Calculated properties

crystal & theory & distance between the Zr and Cl atoms of the reacting bond in the first reactant [Å] & Mayer bond order (MBO) of the reactive Zr–Cl bond in the first reactant & first reactant's Hirshfeld charge on zirconium [e] & reacting H-O bond distance in reactant 2 [Å] & Mayer bond order of the second reactant's reacting hydrogen–oxygen bond \\
\hline
protonolysis reaction ZrCl₄ + CH₃C(O)OH → Zr(CH₃C(O)O)Cl₃ + HCl in the gas phase & ωB97X-D3(BJ) & 2.31 & 1.12 & 0.63 & 0.97 & 0.95 \\